DFT results

According to PBEsol, Ga7As3PSb3 in P1 has a computed gap between the highest occupied and lowest unoccupied levels of 0.000 eV.